LaSb2O4I (P4/mmm) by PBEsol => incompressibility 72 GPa
WFe5 (P-62m), on the lattice of WNi5 by PBEsol => DOS within ~0.2 eV of EF 1.068 states/eV per atom, spin polarization around the Fermi energy -4.12 %, maximum spin magnetic moment on a single atom 0.921 μ_B
Mg2Sc2MoWO8 (C2/m), +1.5% uniaxial strain along [010], other dimensions held by r2SCAN+D3(BJ)-ATM (remark: not the ground state) => maximum spin magnetic moment on a single atom 1.619 μ_B
ordered W0.5Mo0.5Rh (Pmmm) by HSE06 => elastic Debye temperature θD 483.7 K
Ti2MoSi2 (C2/m) by PBEsol => DOS within ~0.2 eV of EF 0.920 states/eV per atom, orientationally averaged unscreened plasma frequency 3.756 eV, bulk resistivity × MFP, directional mean 11.21 10⁻¹⁶ Ω m²
BeZn4SeTe4 (R3m) by PET-OMAD-S+D3(BJ) (machine-learned potential) => polycrystalline shear modulus in the Voigt-Reuss-Hill approximation 25.79 GPa, Hill-averaged Young's modulus 67.40 GPa, elastic modulus C11 97.21 GPa, elastic modulus C12 39.53 GPa, elastic modulus C13 35.22 GPa, elastic modulus C33 108.6 GPa
Ag4InSn (Amm2) by BEEF-vdW => volume 20.8 Å³ per atom
GaAsS4 (I-4) by optB88-vdW (remark: doubtful: it includes the strain energy of another functional's geometry) => heat of formation -0.36 eV per atom
MgCr2SnO6 (R3) by PBEsol+DMFT => theoretical energy gap 2.81 eV
CuSnBiTe (R3m) by HSE06 => heat of formation -0.10 eV per atom
RbHgBiF6 (P312) by r²SCAN => volume 21.1 Å³ per atom
Pt6AuSb (Fm-3m) by AM05 => DOS within ~0.2 eV of EF 0.879 states/eV per atom